{"formula": "Al7P3As4", "sg": "R3m", "xc": "CAM-B3LYP", "calculated width of the largest electronic gap close to EF [eV]": 4.839, "calculated gap between the highest occupied and lowest unoccupied levels [eV]": 4.839}
{"formula": "NbGaF6", "sg": "Fm-3m", "xc": "PBEsol", "single-crystal elastic constant C44 [GPa]": 0.90, "Poisson's ratio (Hill)": 0.403}
{"formula": "YScSe2O6F2", "sg": "Pm", "xc": "HSE06", "energy relative to the composition-weighted average of YSeO3F and ScSeO3F in their P21/m forms [meV per atom]": 21.23}
{"formula": "Ca4Pt4SiGe3", "sg": "R3", "xc": "PBEsol", "cell volume per atom [A^3/atom]": 21.8}
{"formula": "MgAs3P", "sg": "Pc", "xc": "r2SCAN+rVV10", "remark": "doubtful: it includes the strain energy of another functional's geometry", "energy relative to the composition-weighted average of MgP4 and MgAs4 in their P21/c forms [meV per atom]": 22.49}
{"formula": "NbW intermetallic", "sg": "Amm2", "xc": "r2SCAN", "density of states N(E) averaged over approximately EF ± 0.2 eV [states/eV per atom]": 0.633}
{"formula": "B2 IrAl", "case": "substitutional As on the Ir site, substituted fraction x = 1/16", "xc": "r2SCAN", "density of states N(E) averaged over approximately EF ± 0.4 eV [states/eV per atom]": 0.278}
{"formula": "Mg3Zn3Se4Te2", "sg": "P3m1", "case": "substitutional Sb on the Te site (site 1 of 2), substituted fraction x = 1/6", "xc": "GAM", "remark": "doubtful: the moment doesn't fit the electron count, so bands are partly filled on this k-mesh", "total magnetization of the cell [Bohr magnetons]": 0.555, "largest on-site spin moment [Bohr magnetons]": 0.101}
{"formula": "CdI2-type VBr2", "case": "free-standing 2D crystal, layer count 4", "xc": "HSE06+D3", "remark": "not the ground state", "ionization energy [eV]": 6.32}
{"formula": "Al3BNP3", "sg": "Cm", "xc": "HSE12", "calculated min. direct gap [eV]": 1.200}
{"formula": "Ti4C2GeSn", "sg": "P-6m2", "case": "(11-20) surface, 7.8 Å film", "xc": "TM", "remark": "doubtful: it includes the strain energy of another functional's geometry", "surface energy γ [J/m²]": 2.53}
{"formula": "HfZr2C3 (hafnium zirconium carbide)", "sg": "I4/mmm", "case": "(110) surface, t_film = 9.3 Å", "xc": "PBEsol", "density of states N(E) averaged over approximately EF ± 0.2 eV [states/eV per atom]": 0.174}
{"formula": "NbRuAl2", "sg": "P4/mmm", "case": "Cd substituting for Al, 12.5% Cd", "xc": "r2SCAN", "density of states N(E) averaged over approximately EF ± 0.4 eV [states/eV per atom]": 0.539}
{"formula": "InGaZnO4 (indium gallium zinc oxide)", "sg": "R3m", "case": "substitutional Rh on the Ga site, substituted fraction x = 1/4", "xc": "MS1", "total magnetization of the cell [Bohr magnetons]": 2.001, "largest on-site spin moment [Bohr magnetons]": 1.443}
{"formula": "Cu3Sn intermetallic", "sg": "P63/mmc", "case": "substitutional Ir on the Cu site, substituted fraction x = 1/18", "xc": "HSE06", "density of states N(E) averaged over approximately EF ± 0.4 eV [states/eV per atom]": 0.246}
{"formula": "Ir3PtAl4 intermetallic", "sg": "P4/mmm", "case": "(110) surface, t_film = 10.3 Å", "xc": "HSE06", "work function [eV]": 5.08}
{"formula": "SrMg2I6 (strontium magnesium iodide)", "case": "free-standing 2D crystal", "xc": "SCAN", "CBM depth below vacuum [eV]": 2.66}
{"formula": "La9In3N2 (lanthanum indium nitride)", "sg": "P-3m1", "case": "substitutional O on the N site, substituted fraction x = 1/4", "xc": "r2SCAN+D4", "density of states N(E) averaged over approximately EF ± 0.4 eV [states/eV per atom]": 0.817}
{"formula": "YAgPd4Bi2", "sg": "P4/mmm", "xc": "r2SCAN", "cell volume per atom [A^3/atom]": 19.7}
{"formula": "PdAu6Sn intermetallic", "sg": "P-6m2", "xc": "r2SCAN", "density of states N(E) averaged over approximately EF ± 0.4 eV [states/eV per atom]": 0.308}
{"formula": "Fr2ZnTe2 (francium zinc telluride)", "sg": "C2/c", "xc": "N12", "calculated width of the largest electronic gap close to EF [eV]": 1.674, "calculated gap between the highest occupied and lowest unoccupied levels [eV]": 1.674}
{"formula": "AgCu6In intermetallic", "sg": "P-6m2", "xc": "HSE12", "density of states N(E) averaged over approximately EF ± 0.4 eV [states/eV per atom]": 0.186}
{"formula": "V5S4", "sg": "I4/m", "case": "Na substituting for V (7-fold site), 1 in 15", "xc": "PET-MAD-S 1.6 (machine-learned potential)", "substitution energy E_sub [eV]": 1.10}
{"formula": "Sc2CoSi2 (scandium cobalt silicide)", "sg": "P4/mbm", "xc": "r2SCAN+rVV10", "E_f [eV/atom]": -0.75}
{"formula": "ZnTa2O6 (zinc tantalum oxide)", "sg": "Imm2", "case": "substitutional N on the O site (site 2 of 3), substituted fraction x = 1/24", "xc": "HSE06", "remark": "doubtful", "calculated width of the largest electronic gap close to EF [eV]": 1.878, "experiment": "undoped ZnTa2O6 (Pbcn): band gap 4.36 eV"}
{"formula": "Ga3NAsSb", "sg": "Cm", "case": "neutral interstitial N, 36 atoms per supercell", "xc": "r2SCAN+SOC", "density of states N(E) averaged over approximately EF ± 0.4 eV [states/eV per atom]": 0.118}
{"formula": "Cs6TeSO8F2", "sg": "F-43m", "xc": "HSE06", "E_f [eV/atom]": -1.92}
{"formula": "MgZnSe2 (magnesium zinc selenide)", "sg": "Cm", "case": "neutral missing Mg atom (site 2 of 4), 32 atoms per supercell", "xc": "BEEF-vdW", "total magnetization of the cell [Bohr magnetons]": 1.991, "largest on-site spin moment [Bohr magnetons]": 0.310}
{"formula": "Sc2PAs", "sg": "P63/mmc", "case": "(11-20) surface, 5.6 Å film", "xc": "HSE06", "remark": "doubtful: this k-mesh is coarse for a metal", "CBM depth below vacuum [eV]": 4.00}
{"formula": "chalcopyrite MgSiP2", "xc": "LDA", "calculated width of the largest electronic gap close to EF [eV]": 1.244, "calculated gap between the highest occupied and lowest unoccupied levels [eV]": 1.244, "experiment": "band gap 2.03 eV (chalcopyrite, 298 K, pseudodirect, E perpendicular to c, photoconductivity)"}
{"formula": "PtNi2Cu3", "sg": "Cm", "case": "(010) surface, 6.5 Å film", "xc": "vdW-DF-C09", "magnetization M [μB per atom]": 0.14}
{"formula": "IrFe4Ru4 intermetallic", "sg": "I4/mmm", "xc": "HSE06", "remark": "doubtful: it includes the strain energy of another functional's geometry", "energy relative to the composition-weighted average of IrRu8 and IrFe8 in their I4/mmm forms [meV per atom]": -38.97}